Simulation summary

With hybrid DFT (HSE06), we obtain for H_i point defect near the interface of a-Al₂O₃ on a-InGaZn₄O₇ (3.9 Å from interface 2 in a-InGaZn₄O₇, bonded to 1 O for q = +1 and to 1 In + 1 Zn for q = -1) (remark: one site in one model; a metastable level; its depth differs with its charge; this method missed its lab check) a transition level above valence band of amorphous InGaZn4O7 (0/-1) of 1.21 eV, a transition level below conduction band of amorphous InGaZn4O7 (0/-1) of 1.26 eV, a transition level above valence band of amorphous Al2O3 (0/-1) of 1.43 eV and a transition level below conduction band of amorphous Al2O3 (0/-1) of 4.01 eV.

Calculations on O vacancy with added H near the amorphous HfO₂/amorphous InGaZn₄O₇ interface (distance from interface 1 into the amorphous InGaZn₄O₇: 0.6 Å) with DFT (r2SCAN) (remark: one site in one model; one charge is only metastable; the glass itself may hold the carrier; the passivant doesn't stay bonded at the defect; a nearby site is lower; a lower state of another sort isn't counted; includes a wider rearrangement of the stack; its depth differs with its charge; the same calculation in HSE06 missed its lab check) yield a transition level above valence band of amorphous InGaZn4O7 (+3/+1) of 2.20 eV.